Calculated properties

- amorphous InGaZnO4 with a low mass density of 5.24 g cm⁻³, In atom (bonded to 5 O; to 6 O without the defect; 2.78 Å from the defect) at an O vacancy (charge 0; the missing O was bonded to 3 In and 1 Zn; nearest metals In at 1.5 Å, In at 2.0 Å, Zn at 2.8 Å, In at 2.8 Å and In at 3.3 Å): LAK on r2SCAN geometries (remark: such values missed their lab check, which had only other elements; a learned potential made the glass) quadrupole coupling C_Q of ¹¹⁵In 277 MHz